First-principles data

hydroxylated monoclinic ZrO<sub>2</sub>(-111) surface (4.5 bridging OH/nm²), S atom (bonded to H and C, and to Zr of the surface; donating an H bond to O) of intact adsorbed MeSH, coverage 0.75 per nm² / r2SCAN ΔSCF on r2SCAN+rVV10 geometries (remark: not checked against measurements; at best metastable, as a reacted form is lower) / core-level S 2p3/2 binding-energy shift (relative to S bonded to H and C in gaseous MeSH): -0.93 eV / initial-state part of the S 2p3/2 shift (relative to S bonded to H and C in gaseous MeSH): 0.71 eV / final-state (screening) part of the S 2p3/2 shift (relative to S bonded to H and C in gaseous MeSH): -1.64 eV